Calculated properties

compound, space group, method, bare plasma frequency ωpl [eV], "vF,rms [×10⁵ m/s]", ρ0λ product [×10⁻¹⁶ Ω m²], smallest intraband plasma frequency [eV], maximum plasma frequency [eV], ρ × λ (best axis) [×10⁻¹⁶ Ω m²]
Ga2RhCa, Cmcm, DFT (r2SCAN), 5.05, 6.12, 12.7, 3.50, 5.66, 9.88
In2Pd4Sr3, C2/m, DFT (r2SCAN), 4.24, 6.07, 17.6, 2.66, 5.62, 10.8
Y5Si3H, P6_3/mcm, DFT (r2SCAN), 2.15, 2.86, 32.2, 1.80, 2.71, 21.3
SnCu4Sr2Sb3, P-4m2, DFT (r2SCAN), 3.31, 5.17, 25.6, 2.31, 3.71, 21.2
Sr2Pt2Zn3, C2/m, DFT (r2SCAN), 4.16, 6.02, 18.1, 3.21, 4.69, 15.5
Au2Pd2Sc, C2/m, DFT (r2SCAN), 3.79, 4.57, 16.6, 2.95, 4.23, 13.6
Zr2TiIn3, Cmmm, DFT (r2SCAN), 3.39, 4.14, 19.3, 2.57, 4.06, 13.4
Ga3Ni5Ba, Cmcm, DFT (r2SCAN), 2.79, 3.25, 22.2, 2.29, 3.30, 15.6
Sc4Ir3Ag, P4/mmm, DFT (r2SCAN), 3.74, 5.26, 20.2, 3.59, 4.02, 17.5
Rh4GdB4, P4_2/nmc, DFT (r2SCAN), 3.54, 3.35, 14.6, 2.96, 3.80, 13.1
Sb2Br9, P-3m1, r2SCAN+rVV10, 1.57, 4.23, 90.9, 0.75, 1.85, 66.2
ZrYSr2As4, P2/m, r2SCAN+rVV10, 2.78, 4.71, 31.9, 2.19, 3.06, 26.5
Ni2MgY2, Cmmm, DFT (r2SCAN), 3.92, 4.19, 14.5, 3.44, 4.38, 11.4
La4YMg3, P4/mmm, DFT (r2SCAN), 2.57, 3.32, 27.0, 0.99, 3.07, 19.1
Al3Au2IrZrHf2, Amm2, DFT (r2SCAN), 2.81, 3.66, 25.6, 2.07, 3.85, 12.8
Ga4ZnRh, I4/mcm, DFT (r2SCAN), 5.09, 6.59, 13.1, 4.96, 5.35, 11.8